Simulation summary

Compound	Symmetry	Case	Functional	Remark	Seebeck coefficient at 300 K (doping 1e+18 per cm³) [μV/K]	Seebeck coefficient at 300 K (doping 1e+19 per cm³) [μV/K]	Seebeck coefficient at 300 K (doping 1e+20 per cm³) [μV/K]	Seebeck coefficient at 300 K (doping 1e+21 per cm³) [μV/K]
In3AlSb4	I-42m	holes	r2SCAN+SOC	The undoped crystal's own electrons and holes change the coefficient by 10 μV/K or more up to 10¹⁸ per cm³ at 600 K and up to 10¹⁹ at 900 K, and the second set's often at heavier doping and lower temperature too. Those values, of which some even have their sign reversed, hang on the gap, and on giving electrons and holes the same relaxation time. r2SCAN usually makes a gap too narrow. HSE06 gives these bands a gap of 0.64 eV	406	220	77	25